crystal & space group & case & functional & theoretical band gap [eV] & expt. \\
\hline
MoPt3 & P4/mmm & - & HSE06 & 0.0 & - \\
chalcopyrite-ordered InGaAs$_2$ & - & - & HISS+SOC & 1.0 & Ga0.5In0.5As (alloy): band gap = 0.8 eV (polycrystal, 100 K, direct, n = 5e16 to 2.5e18 cm-3, photoconductivity) \\
TiMoN & P4/nmm & - & rVV10 & 0.0 & - \\
Ca$_2$RhAgGa & Imm2, orthorhombic & on the lattice of Ca2RhCuGa & PBEsol & 0.0 & - \\